Formula, Symmetry, Case, Functional, Calculated bandgap [eV]
magnesium zinc fluoride (MgZn2F6), P-31m, at 12 gigapascals, vdW-DF-cx, 4.9
Li3Zn, I4/mmm, on the lattice of Pd3Zn, rSCAN, 0.0
Ag2HgCl2Br2, C2, under +1.12% shear between [001] and [010], DD-PBE0, 3.3
NiRhF6, R-3, -, HSE06 hybrid DFT, 2.2